Simulation summary

ωB97M-V//ωB97X-D3(BJ) run on gaseous CoCl2(SMe2), name: dichloro(dimethyl sulfide)cobalt finished: contribution of cobalt 3d atomic orbitals to the molecular orbital that loses an electron on vertical ionization = 87 %, contribution of chlorine 3p atomic orbitals to the molecular orbital that loses an electron on vertical ionization = 11 %, rms radius of the hole orbital for vertical ionization = 1.1 Å
ωB97M-V//ωB97X-D3(BJ) run on gaseous CoCl2(OH), name: dichloro(hydroxo)cobalt finished: contribution of cobalt 3d atomic orbitals to the molecular orbital that loses an electron on vertical ionization = 91 %, contribution of cobalt 4s atomic orbitals to the molecular orbital that loses an electron on vertical ionization = 6 %, rms radius of the hole orbital for vertical ionization = 0.8 Å